## In2(CN2)3 [R-3c]
DD-r²SCANH with spin-orbit coupling results
calculated band-gap energy: 4.50 eV

## GaZnCuSe$_{3}$ [C222$_{1}$]
r²SCAN+rVV10 results
mean surface energy of the equilibrium morphology: 0.60 J/m2
Wulff area ratio A$_{hkl}$/A$_{total}$ for the dominant form: 37 %
flatness of the Wulff polyhedron: 1.1
Wulff shape elongation: 1.03
Wulff shape sphericity Ψ: 0.92
energy of formation for a particle 5 nanometres in size: -0.540 eV/atom

## (110) Al$_{4}$Ni$_{2}$Sc$_{3}$ surface [Cmcm]
DFT-r2SCAN results
γ$_{surf}$: 1.75 J/m2

## ordered Mg$_{0.25}$Zn$_{0.75}$S [P$\bar{4}$3m]
the study of doping limits (r²SCAN, against HSE06's band edges) results
upper limit of the Fermi level under n-type doping, measured down from the CBM: 0.09 eV
p-type Fermi-level pinning energy above the valence-band maximum: -0.02 eV

## (001) AlNi$_{4}$ surface [I4/m]
DFT-r2SCAN results
work function Φ: 4.76 eV

## In$_{2}$GeTe$_{4}$ [I$\bar{4}$]
HSEsol results
net magnetic moment μ: 0.00 μB/atom

## Ag2BeSnTe4 [I-4]
DFT-HSE06 results
calculated direct gap E$_{g}$^dir: 1.19 eV
calculated electronic band gap E$_{g}$ with SOC included: 0.88 eV

## Dy5Co2Ru [I4/mcm]
DFT-r2SCAN results
bulk modulus B: 72 GPa

## ordered Cd$_{0.5}$Zn$_{0.5}$CO$_{3}$ [R$\bar{3}$], neutral vacant oxygen site
DFT-r2SCAN results
vacancy-induced change in total magnetic moment: 0.00 μB

## MgB$_{7}$ (magnesium heptaboride) [Imma], nitrogen interstitial defect
DFT-r2SCAN results
remark: may include the filling of a band
E$_{b}$ of one added N atom: 0.33 eV

## Co$_{3}$FeGe [Cmcm]
DFT-r2SCAN results
theoretical density: 8.85 g/cm3
decomposition energy ΔE$_{d}$ (compound minus competing phases): 37 meV/atom
atomization energy per atom: 4.67 eV/atom
N(E$_{F}$): 0.52 per eV per atom

## MgAl10O16 [R3m]
DFT-r2SCAN results
theoretical density: 3.64 g/cm3
decomposition energy ΔE$_{d}$ (compound minus competing phases): 30 meV/atom
atomization energy per atom: 6.34 eV/atom

## B2 AlPd, neutral vacant palladium site, under palladium-rich conditions
DFT-PBEsol results
ΔE$_{f}$: 1.69 eV

## (100) Ga$_{8}$Cd$_{16}$Ag$_{7}$NaS$_{32}$ surface [Cm]
DFT-r2SCAN results
γ$_{surf}$: 0.41 J/m2

## LuAcO3 [Pnma], (121) surface
DFT-r2SCAN results
γ$_{surf}$: 1.19 J/m2

## Sc2TiO5 [Cmc21]
DFT-HSE06 results
HSE06 conduction-band complexity factor: 3.3
smallest principal electron effective mass (HSE06): 1.14 mₑ
largest principal electron effective mass (HSE06): 37.14 mₑ
minimum vertical separation between the two lowest conduction bands near the CBM (HSE06): 0.00 eV
assured electron Fermi-surface complexity factor N$_{v}$*K* at the HSE06 level: 3.3
assured conduction-band density of states effective mass at the HSE06 level: 5.55 mₑ

## SnCdCu$_{2}$Te$_{2}$S$_{2}$ [Fmm2]
HSE06 with spin-orbit coupling where it matters, averaged at 300 K, over all directions results
direction-averaged hole mass from HSE06: 0.44 mₑ

## (123) Ga$_{8}$Ni$_{3}$Dy$_{3}$ surface [Immm], without spin polarization
DFT-r2SCAN results
γ$_{surf}$: 1.34 J/m2

## westerveldite (iron arsenide)
r²SCAN+rVV10 results
theoretical density: 7.90 g/cm3
atomization energy per atom: 4.13 eV/atom
N(E$_{F}$): 0.077 per eV per atom
observed: density = 7.83 g/cm³ (298 K)

## WMg$_{2}$O$_{5}$ [Cmcm]
DFT-r2SCAN results
electron polaron level depth (E$_{CBM}$ − ε$_{pol}$): 1.19 eV
self-trapping energy of the electron polaron: 0.38 eV
self-trapping energy E$_{ST}$ of an electron polaron on a metal or metalloid atom: 0.38 eV

## Al$_{8}$Mn$_{4}$Ce [I4/mmm]
DFT-r2SCAN results
volume: 15.8 A^3/atom

## AlSe [P63/mmc]
optB86b-vdW results
theoretical density: 3.50 g/cm3
decomposition energy ΔE$_{d}$ (compound minus competing phases): 1 meV/atom

## BaTa$_{2}$O$_{6}$ (barium metatantalate) [Pbam], (010) surface
DFT-r2SCAN results
E$_{ad}$ (intact H$_{2}$, r2SCAN): -0.08 eV

## low quartz (silica), gallium replacing silicon
r²SCAN, against HSE06's band edges results
energy of the defect's acceptor level (E$_{VBM}$ = 0): 2.59 eV
distance of the deepest charge transition level from the closer band edge: 2.59 eV
defect-related photoluminescence (PL) peak energy: 3.75 eV
classical carrier capture barrier ΔE$_{b}$: 2.45 eV

## Mg16Sn15SiAs16P16 [C2]
HSEsol results
net magnetic moment μ: 0.00 μB/atom

## LaLiSb [P4/nmm]
optB88-vdW results
theoretical density: 5.71 g/cm3
decomposition energy ΔE$_{d}$ (compound minus competing phases): -16 meV/atom
N(E$_{F}$): 0.52 per eV per atom

## N$_{2}$S$_{3}$O [Cc]
r²SCAN+rVV10 results
E$_{f}$: 0.10 eV/atom

## CoNdC$_{2}$ [Cc]
DFT-r2SCAN results
theoretical density: 7.31 g/cm3
decomposition energy ΔE$_{d}$ (compound minus competing phases): -88 meV/atom
N(E$_{F}$): 0.19 per eV per atom

## Ti$_{4}$N$_{3}$ [C2/m]
DFT-r2SCAN results
modulus of elasticity in shear: 134 GPa
Young's modulus E: 337 GPa

## Zn$_{3}$LaAs$_{3}$ [Pnma]
DFT-HSE06 results
calculated band-gap energy: 0.42 eV

## SnHf$_{3}$O$_{8}$ [P$\bar{1}$]
DFT-r2SCAN results
net magnetic moment μ: 0.00 μB/atom

## (20$\bar{1}$) CdAuAg$_{3}$ surface [P2$_{1}$/m]
DFT-r2SCAN results
γ$_{surf}$: 0.88 J/m2